Task: estimate the MACE-MPA-0 (machine-learned potential) result for Rb3K2AgSb2 (rubidium potassium silver antimonide) [R-3m] (remark: without LO-TO splitting).
Answer: maximum zone-center phonon frequency (no LO-TO splitting) 180 cm⁻¹

Q: What does PET-OMat-S (machine-learned potential) give for NiSiP2 [P3m1] (remark: without LO-TO splitting)?
A: The maximum zone-center phonon frequency (no LO-TO splitting) is 523 cm⁻¹.

Task: estimate the DFT (PBEsol) result for CsSnSb (cesium tin antimonide) [C2/m] (remark: without LO-TO splitting).
Answer: maximum zone-center phonon frequency (no LO-TO splitting) 156 cm⁻¹

Q: What does DFT (PBEsol) give for the Sr-Co-Ga compound SrCo2Ga2 [P4/nmm] (remark: without LO-TO splitting)?
A: The maximum zone-center phonon frequency (no LO-TO splitting) is 253 cm⁻¹.

Q: What does MACE-MPA-0 (machine-learned potential) give for TiV4Pt5 [P4/mmm] (remark: without LO-TO splitting)?
A: The maximum zone-center phonon frequency (no LO-TO splitting) is 268 cm⁻¹.

Q: What does DFT (PBEsol) give for TiPt2Al4 [R-3m] (remark: without LO-TO splitting)?
A: The maximum zone-center phonon frequency (no LO-TO splitting) is 373 cm⁻¹.

Q: What does DFT (PBEsol) give for AuSn2Sb (gold tin antimonide) [R3m] (remark: without LO-TO splitting)?
A: The maximum zone-center phonon frequency (no LO-TO splitting) is 126 cm⁻¹.

Task: estimate the DFT (PBEsol) result for VCrMnSi (vanadium chromium manganese silicide) [F-43m] (remark: without LO-TO splitting).
Answer: maximum zone-center phonon frequency (no LO-TO splitting) 370 cm⁻¹

Task: estimate the DFT (PBEsol) result for Rb2PdSSe [Cmc21] (remark: without LO-TO splitting).
Answer: maximum zone-center phonon frequency (no LO-TO splitting) 317 cm⁻¹

Q: What does PET-OMAD-S (machine-learned potential) give for MgPbSnSe3 (magnesium lead tin selenide) [P3m1] (remark: without LO-TO splitting)?
A: The maximum zone-center phonon frequency (no LO-TO splitting) is 227 cm⁻¹.

Task: estimate the PET-OMat-S (machine-learned potential) result for Zr2Ta2MoC5 (zirconium tantalum molybdenum carbide) [Imm2] (remark: without LO-TO splitting).
Answer: maximum zone-center phonon frequency (no LO-TO splitting) 644 cm⁻¹

Task: estimate the DFT (PBEsol) result for CaRuIrSi2 (calcium ruthenium iridium silicide) [I-4m2] (remark: without LO-TO splitting).
Answer: maximum zone-center phonon frequency (no LO-TO splitting) 410 cm⁻¹